Compound, Symmetry, Method, Calculated minimum direct energy gap [eV]
NaLiGd2O4, P21, r²SCAN, 4.20